Calculated properties

DFT (PBEsol) gives CrNi2AuN (P4/mmm) (remark: not the ground state) a degree of spin polarisation around EF of 11.41 %, a shear modulus (VRH average) of 88.75 GPa, a VRH-averaged elastic modulus E of 234.7 GPa, a single-crystal elastic constant C11 of 337.2 GPa, a single-crystal elastic constant C12 of 165.2 GPa and a single-crystal elastic constant C13 of 136.7 GPa.
mBEEF predicts that Ba2RuPbS6 (P4/mmm) (at 1 gigapascals) (remark: doubtful) has a degree of spin polarisation around EF of -54.02 %.